Computed values

Y<sub>3</sub>Cu (1 1 0) (space group P4/mmm, #123), 7.3 Å film | DFT-HSE06 (remark: doubtful: it includes the strain energy of another functional's geometry) | surface formation energy 1.00 J m⁻²
VAu3 (space group P4/nmm), (001) surface, 13.3 Å film | DFT-PBEsol | surface formation energy 1.33 J m⁻²
MgS (space group P42/mnm), (101) surface, 10.5 Å film | DFT (LDA) | surface formation energy 0.78 J m⁻²
Ag<sub>8</sub>In<sub>3</sub> (1 1 0) (space group C2/m, #12), 11.2 Å film | DFT-HSE06 (remark: doubtful: it includes the strain energy of another functional's geometry) | surface formation energy 0.85 J m⁻²
BaCuBiSe3 (space group P21/m), (010) surface, 10.4 Å film | HSEsol (remark: doubtful: it includes the strain energy of another functional's geometry) | surface formation energy 0.55 J m⁻²
SnC (11-20) (space group R-3m, #166), 3.5 Å film | DFT-r2SCAN | surface formation energy 0.59 J m⁻²
Ba<sub>4</sub>Ag<sub>2</sub>N (0 1 0) (space group P2<sub>1</sub>/m, #11), 3.8 Å film | DFT-r2SCAN (remark: doubtful: the cells may differ in a second way, such as a distortion that only some of them made, so their differences needn't come from the stated change) | surface formation energy 0.35 J m⁻²
In2Ga2BAs5 (space group Cm), (010) surface, 7.9 Å film | DFT-PBEsol | surface formation energy 0.51 J m⁻²